Calculated properties

| Compound | Symmetry | Case | Theory | Remark | Result |
|---|---|---|---|---|---|
| Cu3Li3PAs | P3m1 | +2% strain applied along the [1-100] axis | PET-OMat-S (machine-learned potential) | - | ΔE vs. the undeformed cell 0.002 meV per atom; σ (uniaxial, tension positive) 0.300 GPa |
| NbTi2CN2 | P-3m1 | -4.5% biaxial strain in (0001), no Poisson relaxation | DFT (PBEsol) | - | ΔE vs. the undeformed cell 96.20 meV per atom; average in-plane stress (tensile positive) -37.82 GPa |
| ZnHgSSe | R3m | -3.6% strain applied along the [0001] axis | DFT (LDA) | - | ΔE vs. the undeformed cell 6.745 meV per atom; σ (uniaxial, tension positive) -2.512 GPa |
| Zn2Ca | P6/mmm | (0001) plane strained biaxially by +2% | DFT (r2SCAN) | doubtful | ΔE vs. the undeformed cell 2.635 meV per atom |
| Ga3P2Sb | I-4m2 | (110) plane strained biaxially by -1.5% | PET-MAD-S 1.6+D3(BJ) (machine-learned potential) | - | ΔE vs. the undeformed cell 3.721 meV per atom; average in-plane stress (tensile positive) -1.777 GPa |
| α-Si3N4 | - | (0001) plane strained biaxially by -1% | PET-MAD-S 1.6 (machine-learned potential) | - | ΔE vs. the undeformed cell 3.136 meV per atom; average in-plane stress (tensile positive) -4.858 GPa |
| Ga7P5As2 | R3m | +3% biaxial strain in (10-10), no Poisson relaxation | revPBE+D3 | - | ΔE vs. the undeformed cell 21.20 meV per atom; average in-plane stress (tensile positive) 4.815 GPa |
| Al8C3Si3 | Cm | +2% biaxial strain in (001), no Poisson relaxation | DFT (PBE) | doubtful | ΔE vs. the undeformed cell 8.384 meV per atom |
| Hf2NbN3 | I4/mmm | -2.4% uniaxial strain along [001] | MACE-MPA-0 (machine-learned potential) | - | ΔE vs. the undeformed cell 10.06 meV per atom; σ (uniaxial, tension positive) -12.18 GPa |
| CoPt5Si2Ge | Pm | (001) plane strained biaxially by +1% | MACE-MPA-0 (machine-learned potential) | - | ΔE vs. the undeformed cell 1.935 meV per atom; average in-plane stress (tensile positive) 2.099 GPa |
| CrAgS2 | R3m | -2% strain applied along the [0001] axis | PET-OMat-S (machine-learned potential) | - | ΔE vs. the undeformed cell 2.735 meV per atom; σ (uniaxial, tension positive) -2.358 GPa |
| perovskite MgGeO3 | Pnma | +1% biaxial strain in the (001) plane | SevenNet-l3i5 (machine-learned potential) | - | ΔE vs. the undeformed cell 2.178 meV per atom; average in-plane stress (tensile positive) 3.594 GPa |
| rhombohedral Sb | R-3m | (0001) plane strained biaxially by -0.5% | DFT (PBEsol) | - | ΔE vs. the undeformed cell 0.483 meV per atom; average in-plane stress (tensile positive) -0.514 GPa |
| Al4ZnMgO8 | F-43m | -1% strain applied along the [001] axis | DFT (PBE) | - | ΔE vs. the undeformed cell 0.534 meV per atom; σ (uniaxial, tension positive) -1.614 GPa |
| Sc2YN3 | I4/mmm | (001) plane strained biaxially by +0.8% | DFT (r2SCAN) | - | ΔE vs. the undeformed cell 1.765 meV per atom; average in-plane stress (tensile positive) 3.110 GPa |
| InScO3 | R3c | (0001) plane strained biaxially by -4.5% | DFT (LDA) | - | ΔE vs. the undeformed cell 53.79 meV per atom; average in-plane stress (tensile positive) -16.40 GPa |